Simulation summary

Within r2SCAN+U, K₄V₇SbO₂₀ [Pc] is found to have a volume of 15.1 Å³ per atom.

Within r²SCAN, RbFeO₄(CO)₂ [P4̄2₁m] is found to have a calculated Eg^dir of 0.06 eV.